Calculated properties

Q: What does PBEsol give for Si: the Si(001) surface with 2 Ge, 1 Si and 2 H added, structure c84166?
A: The energy from the start is -0.98 eV.

Q: What does DFT-r2SCAN give for cubic Ga8Ni7 (space group Pm-3m, #221)?
A: The volume is 12.5 Å³ per atom.

Task: estimate the r2SCAN+rVV10 result for monoclinic Cl3K2N3O6Pt (space group P2_1/m, #11).
Answer: net magnetic moment 0.00 μB per atom

Q: What does vdW-DF3-opt2 give for monoclinic BiBrI2O6 (space group C2, #5)?
A: The volume is 18.6 Å³ per atom.